DFT results

ferroelectric orthorhombic HfO2, titanium–hydrogen complex (Ti_Hf–H_i), charge -2, spin 1/2, about C1 symmetry, nucleus: Hf with 7 O at 2.02 to 2.30 Å, 3.72 Å from the atom with the most spin
functional: HSE06
remark: hardly checked against measurements for such a metal; the electron may be partly the host's own; the isotropic part lacks core polarization
isotropic ¹⁷⁷Hf hyperfine coupling a: 3.85 MHz
axial ¹⁷⁷Hf hyperfine coupling b (A∥ = a + 2b): 0.17 MHz